Calculated properties

trigonal Se [#152], point defect Sb_{Se}, substituted fraction x = 1/27
functional: PBE+D3(BJ)
substitution energy: 0.0 eV

monoclinic TiGe2O6 (001) [#5], 5.9 Å thick film
functional: r²SCAN+rVV10
electron affinity: 4.9 eV

orthorhombic AgAuCu2Al8 [#21]
functional: DFT (PBE)
electronic DOS in a window of about ±0.4 eV centered on the Fermi energy: 0.341 states/eV per atom

Si4Ge3Sn [P3m1], neutral Si vacancy (next to 1 Si and 3 Sn), 32-atom cell, from the pure elements
functional: r2SCAN meta-GGA
remark: doubtful: it includes the strain energy of another functional's geometry
E_f: 1.4 eV

orthorhombic Sc2GaN3 [#36]
functional: HSE06 hybrid DFT
calculated electronic band gap: 2.1 eV

trigonal CuI [#156], 2D form, 2-layer-thick film
functional: PBE+D3(BJ)
ionization energy: 4.7 eV
experimental value: CuI (F-43m): ionisation energy 6 eV (photoemission threshold)

tetragonal Zr2CN (100) [#129], 4.9 Å thick film
functional: DFT (PBEsol)
calculated electronic band gap: 0.0 eV

InScO3 [R3c], (11-20) surface, 8.2 Å film
functional: DFT (PBE)
electron affinity: 4.5 eV

tetragonal NiRu [#123]
functional: r2SCAN meta-GGA
ΔHf: 0.2 eV per atom

WSiC2 [R3m], (11-20) surface, 4.6 Å film
functional: DFT (PBEsol)
E_surf: 2.2 J/m^2

Li2GaAlO4 [C2/m], (010) surface, 5.7 Å film
functional: HSE06@PBE
electron affinity: 2.7 eV

monoclinic ZrSnSe4 [#10], point defect In_{Sn}, substituted fraction x = 1/4
functional: vdW-DF-C09
remark: doubtful
electronic DOS in a window of about ±0.4 eV centered on the Fermi energy: 0.297 states/eV per atom